First-principles data

Within r2SCAN+rVV10, LaPbTlBr6 [P-31c, #163] is found to have a calculated band gap of 3.6 eV.

Within HSE06 hybrid DFT, CsTi5Te8 [C2/m] is found to have a calculated band gap of 0.1 eV.

Within HSE06 hybrid DFT, Ca4Te3 [R-3m, #166] is found to have a calculated band gap of 0.0 eV.

PdSe [P42/mmc] was studied in HSE06 hybrid DFT, where its calculated band gap equals 0.1 eV. In the lab, PdSe (P42/m) shows a band gap of 0.2 eV (thermal gap).

Sr6CrN5 [P63/mcm] was studied in HSE06 hybrid DFT, where its calculated band gap equals 1.4 eV.

YCuSn [P63mc] was studied in r2SCAN meta-GGA, where its calculated band gap equals 0.0 eV.

Within HSE06 hybrid DFT, V4O7F5 [P1, #1] is found to have a calculated band gap of 2.4 eV.

Within HSE06 hybrid DFT, AcCeLi2Te4 [P2/m, #10] is found to have a calculated band gap of 1.7 eV.

Within HSE06 hybrid DFT, ReTlLiBr6 [P-31c, #163] is found to have a calculated band gap of 2.5 eV.

Mn3Pr2Sb4S12 [P-1, #2] was studied in HSE06 hybrid DFT (remark: 4f levels left out), where its calculated band gap equals 1.8 eV.

Within HSE06 hybrid DFT, Ba2GaO3F [P4/nmm] is found to have a calculated band gap of 3.8 eV.

Within HSE06 hybrid DFT, RaCo2P2 [I4/mmm] is found to have a calculated band gap of 0.0 eV.

Within HSE06 hybrid DFT, CaNa4Si2Te6 [C2, #5] is found to have a calculated band gap of 2.7 eV.

Ca8P5H [I-4, #82] was studied in r2SCAN meta-GGA, where its calculated band gap equals 1.8 eV.

Within HSE06 hybrid DFT, V7S8 [P3121] is found to have a calculated band gap of 0.8 eV.

KGe2Cl5 [I4/mcm, #140] was studied in HSE06 hybrid DFT, where its calculated band gap equals 3.5 eV.